With r²SCAN+rVV10, we obtain for the etch step (*Si)2(*SiF)GeF + F(g) → (*Si)(*SiF)GeF2 + *Si• (F• breaking the Ge-Si back bond, from the Ge side; Ge in place of the reacting Si atom) on silicon (100)-(2×1) with a single fluorine on each dimer atom (A = 1.18 nm² per surface cell) (remark: its electronic state is in doubt) a length of the newly formed Ge-F bond in the product of 1.77 Å.

With r²SCAN+rVV10, we obtain for the etch step F(g) → F (on its neighbour Ge), with none of the surface's bonds parted (the first reaction of F• near the Ge-Ge back bond of (*Ge)(*Si)GeF2; once the site has reacted with 1 F2) on Si0.5Ge0.5(100) (2×1) reconstruction with one F on each atom of the dimers (near the site: one Ge atom starts bonded to Si at 2.37, Ge at 2.43, Ge at 2.44, Ge at 2.45 Å, 1.22 nm² cell) (remark: its electronic state is in doubt; one random arrangement of the alloy) a length of the newly formed Ge-F bond in the product of 1.84 Å.